DFT results

Cd3Zn4SSe6 in Cm | r2SCAN | mean atomic volume 25 Å³/atom
ordered Ba0.8Sr0.2Te in R-3m | r2SCAN | mean atomic volume 43 Å³/atom